{"formula": "Ag2In2STe3", "sg": "C2, #5", "xc": "r2SCAN", "volume [Å³ per atom]": 31.4}